Computed values

La4NTe4 (P-43m), element: La by r2SCAN+rVV10 -> V$_{zz}$(La) -18.84 10²¹ V/m², La quadrupolar asymmetry parameter η$_Q$ 0.00, ¹³⁹La quadrupolar coupling constant 93.83 MHz, highest ¹³⁹La NQR frequency 20.11 MHz